Calculations on an O atom (bonded to 2 Ga and 1 Zn at 1.81 to 2.01 Å) in a-InGaZnO4 at a low density of 5.24 g/cm³ (defect-free, quenched sample 8) with HSE06 on r²SCAN geometries (remark: such values missed their lab check; a learned potential made the glass) yield a quadrupole coupling C_Q of ¹⁷O of 5.12 MHz.